| Crystal | Space group | Case | Method | Remark | Result |
|---|---|---|---|---|---|
| wurtzite ZnO | P63mc | Re on Zn's site, charge +3, spin 1, about C3v symmetry, nucleus: O with 4 Zn at 1.90 to 2.00 Å, 4.36 Å from the atom with the most spin, mean of 6 alike | PBEsol on HSE06 geometries | - | ¹⁷O hyperfine coupling (Axx + Ayy + Azz)/3 -2.00 MHz; ¹⁷O dipolar hyperfine coupling T (A∥ = a_iso + 2T) -0.47 MHz; eQV_zz/h at the ¹⁷O nucleus -0.81 MHz; Voronoi spin population of the atom 0.005 electrons |
| a-In-Ga-O (cation ratio In:Ga = 2:1) | - | O atom (bonded to 3 In; 2.85 Å from the defect) at an O vacancy (charge 0; the missing O was bonded to 2 In and 1 Ga; nearest metals Ga at 1.5 Å, In at 1.9 Å, In at 2.4 Å, In at 3.2 Å and Ga at 3.3 Å) | LAK on r2SCAN geometries | such values missed their lab check; a learned potential made the glass | C_Q (e²qQ/h) of ¹⁷O 4.50 MHz |
| reaction SiH* → H* + Si* on Si-terminated Mo3Si(110) precovered with 8.9 C per nm² | - | cell cross-section 1.35 nm^2 | harmonic transition-state theory on rev-vdW-DF2 | this method missed its lab check on clean surfaces' barriers; the surface itself rearranges; the layer rearranges into a higher form than its reference, and a lower one may exist; an adsorbed atom has sunk below the surface; an adsorbed state may be short-lived; the barrier may be far too high, as the path may not begin at the reactant's lowest pose; may include a further rebuilding of the surface | log10(k_rev/s⁻¹) at 300 °C, per site at unit coverages 3.3 |
| a-In-Zn-O (cation ratio In:Zn = 1:2) | - | O atom (neighbours Zn at 1.95 Å (which has 4 O), Zn at 2.03 Å (4 O), Zn at 2.06 Å (4 O), In at 2.18 Å (6 O)), pristine structure from quench run 6, 1 eV line broadening, absolute energy scale set by the measured peak of ZnO | LAK with a full core hole on r2SCAN geometries | not checked against measurements; a learned potential made the glass | oxygen K-edge photoabsorption cross section at peak 1 of 3 1.21 Mb; absolute height of the 2nd of 3 peaks in the oxygen K-edge absorption spectrum 0.82 Mb; O K-edge XANES intensity at the top of peak 3 of 3 (as a cross section) 0.36 Mb |
| vanadium aluminium carbide | P63/mmc | platinum in an interstitial position | RPBE on r2SCAN geometries | not checked against measurements | solution energy of Pt relative to bulk Pt 1.55 eV |
| COOH* dissociation to COH* + O* at the (100) surface of rhodium | - | - | harmonic transition-state theory on optB88-vdW//rev-vdW-DF2 | the same calculation in rev-vdW-DF2 missed its lab check on barriers | decadic logarithm of the forward rate coefficient in s⁻¹ at 200 °C 2.9; decadic logarithm of the forward rate coefficient in s⁻¹ at 300 °C 4.8; decadic logarithm of the forward rate coefficient in s⁻¹ at 400 °C 6.1; log10(k_rev/s⁻¹) at 300 °C, per site at unit coverages 3.7 |
| oxygen-vacancy–hydrogen complex near the interface of o-Hf0.5Zr0.5O2(100) grown on a-SiO2 | - | in orthorhombic Hf0.5Zr0.5O2, 5.9 Å from interface 1 | HSE | one site in one model | M_tot (spin) for charge state -1 0.00 μ_B; shortest bond length of the H atom, to Hf, charge state -1 1.998 Å; IAO partial charge on H (charge state -1) -0.30 e |
| a free-standing (100) film of 6 cation layers cut from polar orthorhombic (Pca21) ZrO2 | - | polar axis c, 1×2 cell, bare, doped with 1 Nb for Zr and 1 N for O per 51 Å² cell, dopants in the middle layers | r2SCAN+rVV10 | not checked against measurements; the doped film is only metastable | mean change on doping in the bond vectors of cation layer 1, counted from the surface, mean of both faces 0.03 Å; mean change on doping in the bond vectors of cation layer 2, counted from the surface, mean of both faces 0.05 Å; mean change on doping in the bond vectors of cation layer 3, counted from the surface, mean of both faces 0.07 Å |
| C | Fd-3m | Mg on C's site next to a vacancy of C, net spin 3 μB at charge -1 and 2 μB at charge -2 | DD-r2SCAN | the spin is unsure; such values missed their lab check | emission bandwidth at 0 K for electron capture by a center of charge -1 0.22 eV; spectral width of the emission at T = 0 K (h⁺ capture, initial q = -2) 0.23 eV |
| adsorbate-free Ni(111) | - | surface Ni atom (bonded to 9 Ni, and to Cl of the adsorbate; level with the adsorbate-free surface's top heavy atom; one of 3 alike) beside the adsorbed product of the step MoO2Cl2 → MoO2Cl* + Cl*, adsorption density 1.20 nm⁻² | PBEsol ΔSCF on r2SCAN+rVV10 geometries | its lab check passed, but had no case like this; its calibration, in a metal, may not carry over; the product may have lower forms; about the mean of a spin-split line | Ni 2p3/2 binding energy (referenced to the Fermi level, calibrated to one measured line) 851.86 eV |
| baddeleyite-type hafnium(IV) oxide | - | lanthanum-tantalum pair (La_{Hf}–Ta_{Hf}), charge 0, atom: O with 1 Ta at 1.93 Å, 1 Hf at 2.11 Å and 1 La at 2.44 Å, 1.9 Å from the defect | HSE06 ΔSCF on r2SCAN geometries | such values missed their lab check | O 1s core-level shift relative to the same site in the perfect crystal 0.08 eV; O 1s core-level binding energy shift relative to the average over O sites in the perfect crystal -0.18 eV |
| the aqueous oxidation of the Si-Si bond of SiH-Si under the dimer of a nine-atom cage cut from Si(100) and capped with H (a cluster model of silicon) by peracetic acid | - | 3 further explicit waters, etchant at 1 mol/L, multistep oxidation | LC-ωPBE-D3(BJ)/SMD//B3LYP-D4 | this method missed its lab check; the change with temperature is unreliable | log₁₀(k_TST/s⁻¹) per bond (80 °C, [etchant] = 1 M) -7.8 |
| adsorbate-free β-Si3N4(0001) | - | C atom (bonded to H and 2 C, and to Si of the surface) of intact adsorbed hexafluoroacetylacetone (enol), adsorption density 0.67 nm⁻² | r2SCAN ΔSCF on r2SCAN+rVV10 geometries | its lab check passed, but had no case like this; the surface is metastable, as it has a lower form; at best metastable, as a reacted form is lower | C 1s binding energy (referenced to the vacuum level of the adsorbate-free surface, calibrated to one measured line) 290.78 eV |
| the aqueous oxidation of the Ge-H bond of GeH3-H by H2O2 with HF | - | 3 further explicit waters, etchant at 1 mol/L, its parts already together, one-step oxidation | DLPNO-CCSD(T)/CBS//B3LYP-D4 plus ωB97M-V/SMD solvation | this method missed its lab check | ΔGRC relative to isolated reactants (T = 25 °C) 24.9 kJ mol⁻¹; free energy of activation (ΔG‡) measured from the separate reactants for rupture of the Ge-H and O-O bonds to give new Ge-O and H-O bonds at 25 °C 135.6 kJ mol⁻¹; Gibbs free energy of the product complex relative to the separated reactants at 25 °C -352.8 kJ mol⁻¹ |
| silicon monovacancy near the interface of Al2O3 with the (001) face of silicon | - | 8.6 Å inside the Si from Si/Al2O3 interface 1 (top (001) face of Si), site with 4 bonds to Si | HSE | one site in one model; this method missed its lab check | Fermi contact coupling of 29Si at the atom carrying the most spin, charge state +1 -257.4 MHz |
| cubic Y2O3 | Ia-3 | Al on Y's site next to Zr on Y's site, charge 0, spin 1/2, on the Y site with 6 O at a mean 2.28 Å and the Y site with 6 O at a mean 2.28 Å, about C1 symmetry, nucleus: Y with 6 O at 2.24 to 2.42 Å, with the most spin | DD-PBE0 on HSE06 geometries | hardly checked against measurements for such a metal; the orbital term is left out, and may be large; the isotropic part lacks core polarization | ⁸⁹Y Fermi contact coupling a_iso -50.4 MHz; A_dip(⁸⁹Y) (A∥ = A_iso + 2A_dip) -4.41 MHz |